Q: What does PBE0-D3(BJ) on r2SCAN+rVV10 geometries give for one triplet O2 molecule in amorphous hydrogenated silicon nitride (SiN:H) with 20 atomic percent hydrogen (simulation cell Si44N62H26) (at the migration bottleneck of one model cell, inside a ring containing 7 Si and 7 N, centre 1.27 Å from the nearest atom of the guest-free glass, minimum guest–host distance 1.76 Å (O–H)) (remark: not checked against measurements; the glass is a bond-switching model; the search can miss sites where the gas takes an electron or reacts; for the intact gas, which may also react with the glass; the gas is partly an ion, which semilocal DFT favours; some of the gas's spin passes to the glass)?
A: The barrier to permeation (highest point of the easiest path through the glass, relative to the free gas) is 4.15 eV and the barrier to diffusion (highest point of the easiest path through the glass, relative to the lowest site) is 3.87 eV.

Task: estimate the r2SCAN+rVV10 result for the etch reaction Co(s) + CH3COOH(g) → Co(CH3COO)(g) + 0.5 H2(g) of bulk Co (P63/mmc) (remark: its electronic state is in doubt).
Answer: overall reaction energy per atom removed 3.60 eV

Task: estimate the transition-state theory on optB88-vdW//r2SCAN+rVV10 result for trichloro(cyclopentadienyl)hafnium adsorbed on a full inhibitor layer of acetic acid (bound by AcOH → C2H3O2* + ½ H2; 7.6 per nm²), less one molecule per cell, on Ru(0001) (clean surface) (1.57 nm² periodic slab, gas held at 10 Pa) (remark: not checked against measurements; with estimated vibrations).
Answer: log10 of the equilibrium fractional coverage by the intact molecule, ignoring reactions (250 °C) -9.3

Q: What does harmonic transition-state theory on RPBE//rev-vdW-DF2 give for Al(CH2CHCH2)(C2H5)2* → Al(C2H5)2* + CH2CHCH2* on Al/Ni-terminated NiAl(110)?
A: The log10 of the backward rate constant in s⁻¹ (300 °C, per site at unit coverages) is 8.2 and the log10 of the reaction probability per collision from the gas (300 °C) is -7.0.

Q: What does CCSD(T)//ωB97X-D3(BJ) give for the gas-phase dissociative electron attachment e⁻ + SiMe2(iBu) → SiMe(iBu) + CH3⁻ (remark: not checked against measurements)?
A: The thermochemical threshold energy at 0 K is 2.58 eV.

Task: estimate the r2SCAN result for crystalline silicon (Fd-3m) with 9.2×10²⁰ cm⁻³ of antimony impurities occupying 1.85% of the lattice sites (periodically doped with neutral impurities, r2SCAN cell parameters from before doping, excluding SOC) (remark: the same calculation in HSE06 missed its lab check).
Answer: calculated change in the band gap (undoped host with as many electrons in jellium) -0.010 eV, optical effective mass (undoped host with as many electrons in jellium) 0.363 m_e and unscreened plasma energy (undoped host with as many electrons in jellium) 1.87 eV

Task: estimate the rev-vdW-DF2 result for an adlayer of NH2 on Si-terminated tetragonal MoSi2(112) (1.24 nm² cell) (remark: the surface itself rearranges).
Answer: work function (4.8 per nm²) 3.35 eV, mean Bader charge per adsorbate (4.8 per nm²) -0.74 e, work function (6.5 per nm²) 3.00 eV, mean Bader charge per adsorbate (6.5 per nm²) -0.75 e, work function (8.1 per nm²) 2.84 eV and mean Bader charge per adsorbate (8.1 per nm²) -0.76 e

Task: estimate the HSE06 + Boltzmann transport with a constant mean free path result for AuPb3 (I-42m) (r2SCAN structure) (remark: the same calculation in r2SCAN missed its lab check).
Answer: apparent carrier density from the size of the mean Hall coefficient at 295 K 18.2 ×10²² cm⁻³ and Hall mobility at 295 K per nm of mean free path 0.169 cm²/(V s)

Task: estimate the r2SCAN on HSE06 geometries result for a Zn vacancy defect in wurtzite zinc monoxide (charge +1, spin 3/2, about C3v symmetry, nucleus: Zn with 4 O at 1.91 to 2.00 Å, 3.29 Å from the atom with the most spin, mean of 3 alike) (remark: the isotropic part lacks core polarization).
Answer: isotropic ⁶⁷Zn hyperfine coupling a -4.18 MHz and axial ⁶⁷Zn hyperfine coupling b (A∥ = a + 2b) -0.51 MHz

Q: What does LAK ΔSCF on r2SCAN geometries give for an O atom (neighbours Ga at 1.84 Å (which has 4 O), Ga at 1.86 Å (4 O), Ga at 1.91 Å (5 O)) in Ga2O3 with an amorphous structure (defect-free, melt-quenched sample 1) (remark: not checked against measurements; a learned potential made the glass)?
A: The core-level O 1s binding-energy shift (relative to its element's mean in the defect-free film) is -0.12 eV.

Q: What does HSE06 on r2SCAN+rVV10 geometries give for zinc blende Al0.67Sc0.33N with Ca on 4.17% of the cation sites and O on 4.17% of the anion sites (stress-free, one quasi-random Al30Sc16Ca2N46O2 cell) (remark: not checked against measurements)?
A: The highest filled level relative to the wurtzite phase's (aligned at the anions) is -0.03 eV and the lowest empty level relative to the wurtzite phase's (aligned at the anions) is -0.59 eV.

Task: estimate the r2SCAN result for an O atom (bonded to 1 In, 1 Ga and 1 Zn; 2.78 Å from the defect) at interstitial H (charge -1; as H on metal; nearest metals In at 1.8 Å, Ga at 2.8 Å, In at 3.1 Å, In at 3.1 Å and Zn at 3.2 Å) in amorphous InGaZnO4 with a low mass density of 4.75 g cm⁻³ (remark: not checked against measurements; a learned potential made the glass; usually not the lowest form at this charge; without the cell's charged background, about 0.2 eV higher per unit of positive charge; with the core hole its sign may differ).
Answer: initial-state O 1s binding-energy shift (relative to its element's mean in the defect-free film) -0.69 eV and initial-state O 1s binding-energy shift (relative to the same atom without the defect) -0.51 eV

Task: estimate the PBE0-D3(BJ)//ωB97X-D3(BJ) result for dissociative electron attachment to gas-phase MoI2 yielding MoI⁻ + I (remark: not checked against measurements).
Answer: thermochemical threshold energy at 0 K 1.17 eV

Q: What does DD-RSH-CAM give for W in an interstitial position in CuAu-ordered Ga0.5Al0.5As (alloy with an ordered atomic arrangement) (remark: a lower state may be missing; this method missed its lab check on levels)?
A: The zero phonon line (electron capture at charge +1) is 1.02 eV, the relaxation energy (electron capture at charge +1) is 0.15 eV, the mean phonon energy (electron capture at charge +1) is 31 meV, the lower bound on the Huang Rhys factor (electron capture at charge +1) is 4.7, the classical barrier to nonradiative capture (electron capture at charge +1) is 1.31 eV and the emission peak if radiative (electron capture at charge +1) is 0.88 eV.

Task: estimate the PBEsol ΔSCF on r2SCAN+rVV10 geometries result for a Si atom (in Cl2HSi; bonded to H and 2 Cl, and to O of the surface) of the adsorbed product of the step O-H* + SiHCl3 → O-SiHCl2* + HCl on amorphous SiO2 bearing 4.1 OH groups per square nanometer (adsorbed at a surface density of 0.69 × 10¹⁴ per cm²) (remark: its lab check passed, but had no case like this; one small patch, and a learned potential made the glass; the surface is metastable, as it has a lower form; the product may have lower forms).
Answer: core-level Si 2p3/2 binding energy (from the vacuum level of the adsorbate-free surface, calibrated to one measured line) 108.85 eV and core-level Si 2p3/2 binding-energy shift (relative to the substrate's own line) 0.26 eV

Q: What does PBE0-D3(BJ) on r2SCAN+rVV10 geometries give for the reaction Al-O + H2O → Al-OH + H-O of one molecule with one Al-O bond in amorphous-phase HfAl2O5 (at a representative 1.75 Å Al–O bond, with the attacked Al coordinated by 4 O, and the leaving O by 1 Al and 2 Hf at 96° and 126° to that bond) (remark: not checked against measurements; a learned potential made the glass; other bonds change too; the search is unsure in glasses with a metal; includes a lasting rearrangement of the glass)?
A: The energy of the molecule beside the bond before it reacts (relative to the free gas and the empty glass) is 0.66 eV.